First-principles data

Calculations on the exchange reaction HF + [GeF4(OH)(H2O)]⁻ ⇌ H2O + [GeF5(H2O)]⁻ in aq. solution with PBE0-D3(BJ)/SMD//B3LYP-D4 with no outer waters (remark: not checked against measurements, and ωB97M-V/SMD's mean absolute error on binding constants is 8.1 log units) yield a log10 equilibrium constant (25 °C) of 6.7.